DFT results

| Formula | Symmetry | Case | Functional | Remark | Result |
|---|---|---|---|---|---|
| As1 Ca1 N1 Pt1 | No. 129 | - | hybrid DFT (HSE06) | without LO-TO splitting | highest optical phonon frequency at Γ 853 cm-1 |
| SrNiSO6 | P312 | - | hybrid DFT (HSE06) | - | E<sub>form</sub> -1.4 eV atom⁻¹ |
| Y2TeSe | R3m | -0.75% uniaxial strain along [11-20] | DFT (r2SCAN) | - | DOS within ~0.2 eV of E<sub>F</sub> 0.182 states/eV per atom; strain energy E<sub>s</sub> 0.420 meV atom⁻¹; uniaxial normal stress (compression negative) -0.670 GPa |
| CuGa3P2Te2 | P-4m2 | - | AM05 | without LO-TO splitting | highest optical phonon frequency at Γ 339 cm-1 |